compound	symmetry	case	functional	remark	result	expt.
Hf2AlRbS6	P4/mmm	-	DFT-LDA	-	volume 24 A^3/atom	-
ZnMg4O5	Immm	(001) slab, 7.4-Å-thick slab	DFT-LDA	-	electron affinity (EA) 3.2 eV	-
Ag3Ni	Pm-3m	(111) slab, 6.8-Å-thick slab	DFT (PBEsol)	-	E_surf 1.2 J/m2	-
PdNi2	I4/mmm	-	DFT (PBE)	-	lattice parameter a 2.655 Å; cell length c 10.63 Å	-
GeSi4C	P3m1	-	DFT-LDA	-	density of states within about 0.2 eV of the Fermi energy 0.142 states/eV per atom	-
Lu (lutecium)	P6_3/mmc	(0001) slab, 16.1-Å-thick slab	DFT (PBE)	doubtful: it includes the strain energy of another functional's geometry	E_surf 1.2 J/m2	-
3R-molybdenum(IV) selenide	R3m	two-dimensional (2D) nanosheet, 1L	rev-vdW-DF2	-	ionization potential 5.5 eV	-
AlGaAs2	P-4m2	(100) surface, 18.3 Å film	DFT (PBE)	-	electron affinity (EA) 4.1 eV	-
GaInCu2S4	I-4	Zn_Cu defect (site 1 of 2), 1-in-8 replacement	DFT (PBE)	-	substitution energy E_sub 0.3 eV	-
4H diamond (C)	P63/mmc	(0001) surface, 12.4 Å film, hydrogen-capped	DFT (PBEsol)	-	excess energy per unit surface area vs. the bulk and free H2 molecules -0.994 J/m2	-
NbTiZr2Si4	Pm	-	DFT (PBEsol)	-	density of states within about 0.4 eV of the Fermi energy 0.427 states/eV per atom	-
MnLaSi2	Cmcm	(001) slab, 10.0-Å-thick slab	r²SCAN+rVV10	-	total magnetic moment per atom 0.7 μ_B/atom	-
InScN2	P3m1	Ti_In defect, dopant: Ti, 25%	DFT (PBEsol)	-	lattice parameter a 3.694 Å; cell length c 4.554 Å; average bond length at the dopant site (4 nearest neighbors) 2.016 Å; ΔV/V (per-atom volumes) -8.543 %	-
HfPtSi2	Pmn21	(100) surface, 6.2 Å film	DFT (PBE)	-	WF 4.4 eV	-
AlGaInAs3	Imm2	-	DFT (PBEsol)	-	calculated max. energy gap near E_F 0.463 eV; calculated gap between the highest occupied and lowest unoccupied levels 0.463 eV	-
HfSeS	-	two-dimensional (2D) nanosheet	TPSS	doubtful: it includes the strain energy of another functional's geometry	ΔE_mix vs. isostructural 2D HfS2 and 2D HfSe2 2.131 meV atom⁻¹	-
ilmenite-type magnesium metastannate	R-3	(0001) slab, 14.3-Å-thick slab	BLYP+D3(BJ)	-	calculated E_g 2.7 eV	MgSnO3 (phase not stated): optical gap 3.38 eV (film, direct allowed, spray-deposited from 1:1 Mg:Sn solution, annealed at 500 C, Tauc plot)
NbTaNa2O6	R-3	-	DFT (PBEsol)	-	lattice parameter a 5.498 Å; cell length c 13.59 Å; density 5.822 g/cm3; mean nearest-neighbor separation 2.064 Å; min. internuclear distance 1.979 Å	-
Sc3La	Pm-3m	-	MACE-MPA-0 (machine-learned potential)	-	G_H 28.12 GPa; VRH Young's modulus 70.36 GPa; alloy formation energy referenced to the Fm-3m phases of lanthanum and scandium 40.18 meV atom⁻¹; ν_H 0.251	-
MoSSe	P6_3mc	two-dimensional (2D) nanosheet, 1L	PBE+D3(BJ)	doubtful	electron affinity (EA) 4.3 eV	-
Ga3SbAs2	P3m1	(11-20) slab, 4.2-Å-thick slab	HSEsol	-	ionization potential 5.5 eV	-
CdGa2GeN4	I-4	neutral Ge-on-Cd antisite, 32-atom cell	DFT (PBEsol)	-	calculated max. energy gap near E_F 0.614 eV; calculated gap between the highest occupied and lowest unoccupied levels 0.000 eV	-
Co2B (dicobalt boride)	I4/mcm	(101) slab, 6.4-Å-thick slab	DFT-LDA	-	WF 4.8 eV	-
GaAl4As5	Cm	(010) surface, 4.0 Å film	HSE06@PBE	-	electron affinity (EA) 3.4 eV	-
Sn4S5Se2Te	Cm	V_S^0 defect (site 4 of 4), 24 atoms per supercell	DFT (PBE)	-	average outward movement of the atoms coordinating the defect site 0.106 Å; largest host-atom relaxation distance 0.562 Å	-
WTeS	C2/m	two-dimensional (2D) nanosheet, layer count 2	HSE06@PBE	-	ionization potential 4.8 eV	-
TiWO5	Pmn21	(100) surface, 9.5 Å film	r2SCAN meta-GGA	-	electron affinity (EA) 5.3 eV	-
SnGe2Si9	Cm	-	r2SCAN meta-GGA	-	orientationally averaged effective hole mass (harmonic average) 0.198 m_0	-
Sn2CGe	R3m	(11-20) slab, 5.9-Å-thick slab	revPBE	-	electron affinity (EA) 4.0 eV	-
CsKBi2O6	Fm-3m	-	MACE-MPA-0 (machine-learned potential)	doubtful: the cell and its end members may not have kept one structure	E_mix (ref. CsBiO3 and KBiO3, both Pm-3m) 8.300 meV atom⁻¹	-
Hf2Si2PI	P4mm	V_I^0 defect, 24 atoms per supercell	DFT (PBE)	-	average outward movement of the atoms coordinating the defect site -0.057 Å; largest host-atom relaxation distance 0.067 Å	-
La2TeI2	R-3m	two-dimensional (2D) nanosheet, 1L	PBE+D3(BJ)	-	density of states within about 0.2 eV of the Fermi energy 0.496 states/eV per atom	-